Calculated properties

reaction Ru(C2H5)(Cp)* → Ru(C2H5)* + (Cp)* on Ru(0001) by rev-vdW-DF2 => stretched Ru-C bond length in the TS geometry (bond breaking) 2.84 Å, imaginary frequency of the transition state (magnitude, rigid slab) 148 cm^-1, net adsorbate charge at the transition state from Bader analysis -0.29 e, zero-point energy correction to the forward activation energy -0.03 eV
reaction Ru(acac)2(CO)* → Ru(acac)2* + CO* on Ru/Si-terminated CsCl-type RuSi(110), acac: acetylacetonate by rev-vdW-DF2 => stretched Ru-C bond length in the TS geometry (bond breaking) 2.66 Å, imaginary frequency of the transition state (magnitude, rigid slab) 73 cm^-1, net adsorbate charge at the transition state from Bader analysis -0.75 e, zero-point energy correction to the forward activation energy -0.07 eV